Calculated properties

1. tetragonal Ti₃Au₂Al (P4/mmm): r²SCAN states at the Fermi level per eV per atom of its element (Ti 3d) 0.84, states at the Fermi level per eV per atom of its element (Au 5d) 0.12, states at the Fermi level per eV per atom of its element (Al 3p) 0.13
2. monoclinic HgCdGe₂O₆ (C2/c): r²SCAN formation energy -1.45 eV per atom
3. trigonal CsKThBr₆ (P3̄1c): r²SCAN+rVV10 shifted to the HSE06 gap refractive index at long wavelengths 1.66, electronic permittivity 2.75, refractive index at 589 nm 1.69, birefringence at long wavelengths 0.007, birefringence at 589 nm 0.007, Abbe number 34
4. monoclinic Fe₂PdO₅ (C2/c): r²SCAN+U largest spin moment within a sphere 3.82 μB, best other order less best altermagnet -6.8 meV per magnetic atom